First-principles data

Si dangling bond (backed by three O) with added O near the interface of SiO2 on Si0.5Ge0.5(001) strained to Si, 3.2 Å into the amorphous SiO2 from interface 2
functional: DFT-HSE06
remark: one site in one model; the site was built around H, so may be tight; a lower structure may be missing; the passivant also bonds to other atoms; not checked against measurements
binding energy (positive if bound) relative to a free O atom (charge -1 before and after): 7.99 eV
binding energy (positive if bound) relative to a free O atom (Fermi level at the VBM of Si0.5Ge0.5): 7.03 eV
binding energy (positive if bound) relative to a free O atom (Fermi level at mid-gap of Si0.5Ge0.5): 7.40 eV
binding energy (positive if bound) relative to a free O atom (Fermi level at the CBM of Si0.5Ge0.5): 7.77 eV

Ga dangling bond with three N back-bonds plus an added O atom near the interface between Si3N4 and the polar faces of GaN, 0.6 Å into the GaN from interface 1, the Ga face, (0001), of GaN against Si3N4
functional: DFT-r2SCAN
remark: one site in one model; the defect moves or rebonds away from this site; the site was built around H, so may be tight; a lower structure may be missing; the passivant also bonds to other atoms; not checked against measurements
binding energy (positive if bound) relative to a free O atom (charge -1 before and after): 7.33 eV
binding energy (positive if bound) relative to a free O atom (Fermi level at the CBM of GaN): 7.33 eV